Calculated properties

Compound; Space group; Method; Electron effective mass m* [m_0]
MgNiPdF6; P42nm; r²SCAN+U; 10.00